| Crystal | Symmetry | Case | Method | Theoretical bandgap energy [eV] |
|---|---|---|---|---|
| tetragonal Zn3SiO5 | P4/nmm | -1% (001) biaxial strain | PBE0@PBE | 4.25 |